{"compound": "V_OH defect (one H inside an O vacancy) in amorphous InGaZnO₄", "system": "mean over 3 sites with 1 In + 2 Ga + 1 Zn around the site", "method": "HSE06", "remark": "a learned potential made the glass; not checked against measurements; in r2SCAN it would probably ionise first at some sites", "lowest elementary-step barrier for H leaving a metal to become a hydroxyl, charge +1 [eV]": 1.46}